Computed values

Q: What does LAK on r2SCAN geometries give for an H atom (of a hydroxyl; nearest O at 0.982 and 1.81 Å; its O has In at 2.10 Å (which has 5 O), In at 2.24 Å (6 O)) at interstitial H (charge -1; as a hydroxyl; nearest metals In at 2.5 Å, In at 2.5 Å, In at 2.8 Å, In at 3.0 Å and In at 3.1 Å) in amorphous In-Ga-O with In:Ga = 3:1 (remark: such values missed their lab check, which had only other elements; a learned potential made the glass; it may ionize in a larger cell; metals trap two of the electrons, and in HSE06 such forms are almost never as stable as charge +1; includes a lasting rearrangement of the glass)?
A: The nuclear quadrupole coupling constant C_Q of ²H is 0.237 MHz and the η_Q is 0.11.

Q: What does harmonic transition-state theory on optB88-vdW//rev-vdW-DF2 give for the reaction cyclo[CH(SiI)CHCHCHCH]* → (Cp)* + SiI* on Si-terminated C54-TiSi2(111) (remark: the same calculation in rev-vdW-DF2 missed its lab check on barriers)?
A: The decadic logarithm of the forward rate coefficient in s⁻¹ at 200 °C is 6.1, the decadic logarithm of the forward rate coefficient in s⁻¹ at 300 °C is 7.3 and the decadic logarithm of the forward rate coefficient in s⁻¹ at 400 °C is 8.1.

Task: estimate the r2SCAN+rVV10 result for tetragonal (P42/nmc) Hf0.5Zr0.5O2 with La on 12.5% of the cation sites and Ta on 12.5% of the cation sites (stress-free, one quasi-random Hf12Zr12La4Ta4O64 cell) (remark: this method missed its lab check; the polar phase is strongly distorted; the tetragonal cell is distorted, and is tetragonal only on average).
Answer: ΔE relative to the polar Pca2_1 phase -31.1 meV per formula unit

Task: estimate the transition-state theory on HSE06-D3(BJ)//r2SCAN+rVV10 with a ωB97M-V cluster correction result for the etch step (*O)2TiF2 + H2O(g) → (*O)TiF2(OH) + *OH (H2O breaking the Ti-O back bond; once the site has reacted with 1 HF; Ti in place of the reacting Si atom; the site also has a dative bond to *OH) on α-cristobalite SiO2(101) with 4.9 single silanols per nm² (1.63 nm² cell) (remark: r2SCAN+rVV10 missed its lab check on barriers).
Answer: log10 of the reaction rate per free site in s⁻¹ from the gas phase at 1 Torr and 25 °C -3.9, log10 of the reaction rate per free site in s⁻¹ from the gas phase at 1 Torr and 250 °C -1.5, log10 of the reaction rate per free site in s⁻¹ from the gas phase at 1 Torr and 600 °C -0.1, log10 of the rate constant in s⁻¹ for reaction from the adsorbed state at 25 °C -3.4, log10 of the rate constant in s⁻¹ for reaction from the adsorbed state at 250 °C 3.3 and log10 of the rate constant in s⁻¹ for reaction from the adsorbed state at 600 °C 6.9

Task: estimate the r2SCAN result for an O atom (neighbours Zn at 1.93 Å (which has 4 O), In at 2.07 Å (5 O), In at 2.12 Å (5 O)) in amorphous In-Ga-Zn-O (In:Ga:Zn = 5:1:6) (melt-quench model no. 4, without defects) (remark: not checked against measurements; a learned potential made the glass).
Answer: initial-state O 1s core-level shift (CLS) from the mean O binding energy in the defect-free film -0.16 eV

Task: estimate the r2SCAN result for hydrogen interstitial in melt-quenched amorphous InGaZnO4 (3 K/ps) (168-atom supercell, sample 1) (remark: a learned potential made the glass; not checked against measurements).
Answer: ⟨E⟩ over all O sites minus E of the most stable configuration found, charge state +1 0.82 eV and root-mean-square deviation of the site energy from its mean over all O sites, q = +1 0.37 eV

Q: What does ωB97M-V//ωB97X-D3(BJ) give for gaseous AlEtCl (name: chloro(ethyl)aluminium)?
A: The Al(3s) character of the hole left by vertical ionisation is 33 %, the Al(3p) character of the hole left by vertical ionisation is 31 %, the C(2p) character of the hole left by vertical ionisation is 15 %, the Cl(3p) character of the hole left by vertical ionisation is 9 %, the vacated-MO fraction outside the free atoms' occupied AO shells (vertical ionization) is 7 % and the root-mean-square orbital radius r_rms of the electron removed by vertical ionization is 1.9 Å.

Q: What does PBE0-D3(BJ)//ωB97X-D3(BJ) give for the gas-phase dissociation Hf(NMe2)2 → Hf(NMe2) + NMe2 (remark: not checked against measurements)?
A: The bond strength (BDE, 0 K) is 3.81 eV.

Q: What does DD-RSH-CAM give for a tantalum dopant on a gallium site (Ta(Ga)) in zinc-blende GaAs [#216]?
A: The nearest-neighbour Ta–As distance, charge state +2 is 2.48 Å, the off-center displacement of Ta (charge state +2) is 0.11 Å, the nearest-neighbour Ta–As distance, charge state +1 is 2.50 Å, the off-center displacement of Ta (charge state +1) is 0.10 Å, the nearest-neighbour Ta–As distance, charge state 0 is 2.50 Å and the off-center displacement of Ta (charge state 0) is 0.05 Å.

Q: What does HSE06 give for Ag on Hf's site in monoclinic HfO2 [P21/c] (in its lowest form at each charge) (remark: not checked against measurements)?
A: The lowest diagonal component of the elastic dipole tensor in its principal axes, for charge state -3 and a Fermi level at the valence band edge (positive if it swells the crystal) is 9.0 eV, the intermediate principal value of the elastic dipole tensor (positive = expansive) for charge state -3, Fermi level at the VBM is 16.0 eV and the largest principal value of the elastic dipole tensor in charge state -3 with the Fermi level at the VBM (positive for lattice expansion) is 25.4 eV.

Q: What does HSE06 give for interstitial hydrogen near the interfaces of Si3N4 with the two polar faces of Al0.25Ga0.75N (1.4 Å into the amorphous Si3N4 from interface 1, the metal face, (0001), of Al0.25Ga0.75N against Si3N4, bonded to 1 N at charge +1, bonded to 1 Si at charge -1) (remark: one site in one model; the defect moves or rebonds away from this site; this method missed its lab check)?
A: The E(+1/-1) − E_V, with E_V of Al0.25Ga0.75N is 3.08 eV, the CTL (+1/-1) depth below the Al0.25Ga0.75N CBM is 0.64 eV, the (+1/-1) charge transition level above the VBM of amorphous Si3N4 is 2.41 eV and the (+1/-1) charge transition level below the CBM of amorphous Si3N4 is 2.03 eV.

Task: estimate the CCSD(T)//ωB97X-D3(BJ) result for dissociative electron ionisation of an isolated IrBr(CO)3 molecule giving neutral Ir(CO)3, Br⁺ and 2 outgoing electrons (remark: not checked against measurements).
Answer: thermochemical threshold E_th(0 K) 15.21 eV

Q: What does HSE06 on r2SCAN geometries give for a Zn atom (bonded to 4 O; 3.80 Å from the defect) at an O vacancy (charge 0; the missing O was bonded to 3 In and 1 Ga; nearest metals Ga at 1.8 Å, In at 2.0 Å, In at 2.4 Å, In at 2.5 Å and Ga at 3.5 Å) in amorphous In-Ga-Zn-O (In:Ga:Zn = 2:1:2) (remark: such values missed their lab check; a learned potential made the glass)?
A: The nuclear quadrupole coupling constant C_Q of ⁶⁷Zn is 24.7 MHz.

Task: estimate the optB88-vdW//rev-vdW-DF2 result for the elementary step CH3CH(CH3)NCH* + * → CH3CH(CH3)NC* + H* on Ni(111) (remark: not checked against measurements).
Answer: Δ_rE for separately adsorbed species -0.19 eV

Task: estimate the DD-r2SCAN result for a nitrogen dopant on an oxygen site (N(O)) in beta-Ga2O3 [#12] (O site type: 4 × Ga at mean 2.01 Å, spin polarization 1 μB at q = 0 and 0 μB at q = -1, metastable minimum used for q = 0) (remark: such values missed their lab check).
Answer: reorganization energy in charge state 0, from the optimized geometry of charge state -1 1.38 eV, S_HR in charge state 0, from the geometry of charge state -1 41, effective vibrational energy ħΩ of the charge 0 state along the 0/-1 configuration coordinate 29 meV, reorganization energy in charge state -1, from the optimized geometry of charge state 0 1.71 eV, S_HR in charge state -1, from the geometry of charge state 0 38 and effective vibrational energy ħΩ of the charge -1 state along the 0/-1 configuration coordinate 41 meV

Q: What does transition-state theory on optB88-vdW//r2SCAN+rVV10 (no better than guessing on published processes) give for the initial uptake of HfCl4 after the inhibitor aniline (100 Pa; a full layer wherever it stays) on bare C54-TiSi2(001) surface relative to amorphous SiO2 (OH density 4.1 nm⁻²) (precursor supplied at 10 Pa) (remark: r2SCAN+rVV10 missed its lab check on sticking probabilities; first steps on ideal surfaces, not a film's selectivity; one patch of a glass that a learned potential made; the limits are for a further step that takes 1 s or no time; the slab has a lower form; this approach missed its lab check on selectivity; uptake on TiSi2(001) is rough)?
A: The lower end of the estimated range of log10 of the TiSi2(001) versus SiO2 uptake-rate ratio at 150 °C is -37.0, the lower end of the estimated range of log10 of the TiSi2(001) versus SiO2 uptake-rate ratio at 250 °C is -33.3, the lower end of the estimated range of log10 of the TiSi2(001) versus SiO2 uptake-rate ratio at 350 °C is -30.7, the upper limit of lg(R_TiSi2(001)/R_SiO2) at T = 150 °C is -20.1, the upper limit of lg(R_TiSi2(001)/R_SiO2) at T = 250 °C is -17.1 and the upper limit of lg(R_TiSi2(001)/R_SiO2) at T = 350 °C is -15.0.

Q: What does PBE0-D3(BJ)//ωB97X-D3(BJ) give for gaseous SiCl2(NHMe2) (name: dichloro(dimethylamine)silicon) (remark: not checked against measurements)?
A: The IE_v is 8.16 eV, the ionization energy (adiabatic) is 7.33 eV, the adiabatic electron affinity (AEA) with the anion as a loose complex of fragments is 0.40 eV and the anion vertical detachment energy (anion consists of loosely bound fragments) is 2.65 eV.

Task: estimate the r2SCAN+rVV10 result for ClF3 adsorbed on Si(100)-(2×1), with one H on each dimer atom (coverage 0.85 per nm², intact) (remark: at best metastable, as a reacted form is lower in r2SCAN+rVV10).
Answer: shortest Cl-H bond length between adsorbate and surface 1.94 Å and largest change in Cl–F bond distance upon adsorption 0.091 Å

Task: estimate the LAK on r2SCAN geometries result for an O atom (bonded to 2 In and 2 Zn at 1.90 to 2.25 Å) in amorphous In-Ga-Zn-O (In:Ga:Zn = 2:1:3) (melt-quench model no. 1, without defects) (remark: such values missed their lab check; a learned potential made the glass).
Answer: nuclear quadrupole coupling constant C_Q of ¹⁷O 1.22 MHz

Task: estimate the G₀W₀@r2SCAN + r2SCAN relaxation energies result for an arsenic dopant on a zirconium site (As(Zr)) in ordered Hf0.5Zr0.5O2 [#65] (remark: the host's gap may be too narrow; not converged with the cell's size; not checked against measurements).
Answer: E(+/-) - E_VBM 2.91 eV

Task: estimate the r2SCAN result for osmium at a substitutional copper site at the extrinsic stacking fault on the (111) plane in Cu [#225] (remark: not checked against measurements).
Answer: ΔE_seg (site adjacent to the fault plane, nearest position, negative = segregation favored) 0.036 eV and segregation energy at the lowest-energy site near the fault (negative = bound) 0.014 eV

Q: What does r2SCAN give for a Ga atom (bonded to 5 O; 3.05 Å from the defect) at interstitial H (charge -1; as a hydroxyl; nearest metals Ga at 2.5 Å, In at 2.6 Å, Ga at 2.7 Å, Ga at 3.0 Å and Ga at 3.1 Å) in amorphous In-Ga oxide (In:Ga = 1:5) (remark: such values missed their lab check; a learned potential made the glass; metals trap two of the electrons, and in HSE06 such forms are almost never as stable as charge +1)?
A: The C_Q(⁷¹Ga) is 17.3 MHz and the η_Q is 0.55.

Q: What does a mean-field microkinetic model on RPBE//rev-vdW-DF2 (worse than guessing on published processes) give for thermal ALD of RhSi on Si-terminated MnP-type RhSi(011) (b < a < c) using RhH(PF3)4 followed by SiH2I2 (doses: 10 Pa for 2 s then 100 Pa for 10 s, with 5 s purges) (remark: this model missed its lab check; growth from the precursor alone may be false; no growth of RhSi; that may be false, as this functional puts deposition too far uphill)?
A: The net growth per cycle (GPC) of Rh at 400 °C is 0.00 atoms/nm² and the net growth per cycle (GPC) of Si at 400 °C is 0.00 atoms/nm².

Q: What does r2SCAN give for Al3Sc (L12, Cu3Au structure type), Σ5 (310)[001] symmetric tilt GB, Cl on Al site (substitutional at the most compressed Al site, one solute per 1.06 nm²) (remark: not checked against measurements)?
A: The impurity segregation energy with respect to a substitutional lattice site in bulk Al3Sc (negative if bound) is -1.45 eV.

Q: What does transition-state theory on rev-vdW-DF2//r2SCAN+rVV10 give for the etch step *Ag + *Br → AgBr(g) (the Ag is an adatom, and takes Br from the terrace) on Ag(111) bearing 0.9 terrace Br per nm² (simulation cell with a 1.15 nm² cross-section parallel to the surface) (remark: not checked against measurements; the products lie above the transition state; the saddle may be that of another motion)?
A: The log10 of the first-order rate constant k (s⁻¹) for crossing the barrier at 25 °C is 11.2, the log10 of the first-order rate constant k (s⁻¹) for crossing the barrier at 250 °C is 11.7 and the log10 of the first-order rate constant k (s⁻¹) for crossing the barrier at 600 °C is 11.9.

Task: estimate the r2SCAN-D4/SMD//B3LYP-D4 with no outer waters result for the aqueous conversion of [Cu(C2H3N)(H2O)3]⁺ (distorted tetrahedral, singlet, ligand bound by 1 N) to [Cu(C2H3N)(H2O)]⁺ (linear, singlet, ligand bound by 1 N) (balanced by liquid water; ligand, in any protonation state: acetonitrile) (remark: not checked against measurements).
Answer: ΔG° at 25 °C 11.5 kJ mol⁻¹

Task: estimate the ωB97M-V//ωB97X-D3(BJ) result for gas-phase decomposition of the B(CF3)2⁻ anion to CF3⁻ and neutral B(CF3) (remark: not checked against measurements; a ground state's spin is unsure).
Answer: energy of dissociation at 0 K 3.51 eV

Q: What does HISS + transition-state theory with a kT/h prefactor give for a Si dangling bond (backed by three Si, a model of the Pb1 centre) near the interface of Si4O5N2 on Si(001) (1.0 Å into the Si from interface 2, total charge 0, reaction: Si-H + H2O → Si-OH + H2) (remark: one path at one site in one model; the bonds that change differ from those named; not checked against measurements)?
A: The log10(k_forward [s⁻¹]), ZPE included, at 125 °C is -11.3 and the log10(k_forward [s⁻¹]), ZPE included, at 400 °C is -1.2.

Task: estimate the ωB97M-V//ωB97X-D3(BJ) result for the gas-phase dissociation CH2ClCH2Cl → CH2Cl + CH2Cl (parent molecule: 1,2-dichloroethane) (remark: not checked against measurements).
Answer: bond strength (BDE, 0 K) 3.67 eV

Q: What does LDA on r2SCAN geometries give for the I1 stacking fault on (0001) in GaN [P63mc] (under 2% compressive biaxial strain in the plane)?
A: The electron potential-energy step across the fault, towards the cation face is -0.061 eV.

Q: What does ωB97X-D3(BJ) give for gaseous ZnMeF (name: fluoro(methyl)zinc)?
A: The zero-point vibrational energy is 1.026 eV, the harmonic wavenumber of the lowest-frequency vibration is 146 1/cm and the harmonic wavenumber of the highest-frequency mode is 3154 1/cm.

Q: What does DD-PBE0 + transition-state theory with r2SCAN prefactors give for an O vacancy in amorphous In-Ga-Zn oxide (In:Ga:Zn = 1:4:1) (174-atom sample no. 6) (remark: a learned potential made the glass; not checked against measurements; the highest saddle's energy is only estimated)?
A: The log10 of the defect diffusion coefficient in cm²/s for charge state +2 at 100 °C is -24.9, the log10 of the defect diffusion coefficient in cm²/s for charge state +2 at 200 °C is -20.0, the log10 of the defect diffusion coefficient in cm²/s for charge state +2 at 300 °C is -16.8 and the log10 of the defect diffusion coefficient in cm²/s for charge state +2 at 400 °C is -14.5.